{"formula": "LiAl(CN2)2", "sg": "C2/m", "xc": "r²SCAN+rVV10", "E_f [eV atom⁻¹]": -0.66}
{"formula": "NiSi4 (nickel silicide)", "sg": "R-3m", "case": "non-spin-polarized", "xc": "r²SCAN", "E_f [eV atom⁻¹]": -0.11}